Calculated properties

Q: What does r2SCAN+rVV10 give for one Cl2 molecule in amorphous SiO$_2$ network (at rest in the lowest-energy site of one cell, centered 3 Å from the nearest atom of the pristine glass, shortest contact Cl–O 2.80 Å) (remark: a learned potential made the glass)?
A: The harmonic wavenumber of the guest with the glass held still (highest mode) is 550 cm-1, the harmonic wavenumber of the guest with the glass held still (2nd highest mode) is 140 cm-1, the harmonic wavenumber of the guest with the glass held still (3rd highest mode) is 120 cm-1, the harmonic wavenumber of the guest with the glass held still (4th highest mode) is 80 cm-1, the harmonic wavenumber of the guest with the glass held still (5th highest mode) is 70 cm-1 and the harmonic wavenumber of the guest with the glass held still (6th highest mode) is 60 cm-1.

Task: estimate the HSE06 on r2SCAN geometries result for an O atom (bonded to 2 In and 1 Zn; 2.78 Å from the defect) at interstitial H (charge -1; as H on metal; nearest metals Zn at 1.8 Å, In at 1.9 Å, Zn at 2.5 Å, In at 2.7 Å and Ga at 3.3 Å) in amorphous In-Ga-Zn-O (In:Ga:Zn = 3:1:2) (remark: such values missed their lab check; a learned potential made the glass; usually not the lowest form at this charge; includes a lasting rearrangement of the glass).
Answer: quadrupole coupling C_Q of ¹⁷O 4.53 MHz

Q: What does PBEsol on HSE06 geometries give for a missing gallium atom in monoclinic IGZO (No. 10) (Ga and Zn ordered in rows, charge -2, spin 1/2, about Cs symmetry, nucleus: Zn with 4 O at 1.95 to 2.01 Å, 1.97 Å from the atom with the most spin, mean of 2 alike) (remark: this charge is never the stable one; a lower, rearranged state exists; the state is in doubt; the isotropic part lacks core polarization)?
A: The isotropic ⁶⁷Zn hyperfine coupling a is -15.3 MHz and the axial ⁶⁷Zn hyperfine coupling b (A∥ = a + 2b) is -2.10 MHz.

Task: estimate the transition-state theory on HSE06-D3(BJ)//r2SCAN+rVV10 result for the reaction O-H* + Hf(MeCp)2Me2 → O-Hf(MeCp)Me2* + MeCpH (Hf(MeCp)2Me2 = dimethylbis(methylcyclopentadienyl)hafnium) at a full inhibitor layer of (dimethylamino)trimethylsilane (bound by SiMe3(NMe2) + H* → SiC3H9* + C2H7N; 2.5 per nm²), less one molecule per cell, on amorphous HfO2 with 6.7 OH per nm² (1.19 nm² cell, gas at 10 Pa) (remark: not checked against measurements; one patch of a glass that a learned potential made; with estimated vibrations).
Answer: log10 of the rate constant of the reaction from the adsorbed state in s⁻¹ (250 °C) -13.8

Q: What does HISS give for a complex of sodium at an interstitial site and a substitutional platinum impurity in diamond cubic silicon (net magnetization 1 μB (q = 0), 0 μB (q = -1)) (remark: the spin is unsure; this method missed its lab check)?
A: The transition level above valence band (0/-1) is 1.08 eV and the transition level below conduction band (0/-1) is 0.34 eV.

Task: estimate the TASK on r2SCAN+rVV10 geometries result for a short-circuited IrAl/BaTiO$_3$/IrAl (001) heterostructure with Ir-terminated IrAl and with BaTiO$_3$ in the tetragonal P4mm phase (16 cation planes thick, ending in TiO2 below and BaO above, CsCl-type IrAl strained to fit the film, abrupt single-domain model) (remark: not checked against measurements; the electrode is strained by up to 6.2%; carriers spilled into the film in r2SCAN+rVV10, so barriers and fields reflect a pinned band edge, not the interface).
Answer: difference between the polarities in the two interfaces' mean electron barrier (polarized up minus down) 0.83 eV

Task: estimate the transition-state theory on PBEsol result for a single Ru adatom at a type-A step edge (square microfacet) of Ru(0001) with every third edge atom replaced by Ge (remark: the same calculation in r2SCAN+rVV10 missed its lab check on barriers; functionals disagree on its spin; the added element's arrangement is assumed).
Answer: rate per path of descending the step by a hop (25 °C) 0.00045 s⁻¹, rate per path of descending the step by a hop (100 °C) 0.65 s⁻¹, rate per path of descending the step by a hop (250 °C) 2600 s⁻¹ and rate per path of descending the step by a hop (400 °C) 260000 s⁻¹

Q: What does ωB97M-V//PBE0-D3(BJ) give for the gas-phase reaction Ni(CO)3(PF3) → Ni(CO)3 + PF3 (remark: this method missed its lab check)?
A: The bond dissociation enthalpy at 298 K is 102.7 kJ/mol, the Gibbs energy of reaction at 298 K and 1 bar is 53 kJ/mol, the Gibbs energy of reaction at 500 K and 1 bar is 18 kJ/mol and the Gibbs energy of reaction at 700 K and 1 bar is -17 kJ/mol.

Q: What does optB88-vdW//rev-vdW-DF2 give for the reaction CH2C(O)CC(C)O* → CH2C(C)O* + CCO* on Mo(110) (remark: not checked against measurements)?
A: The reaction energy (each species adsorbed separately) is -0.44 eV.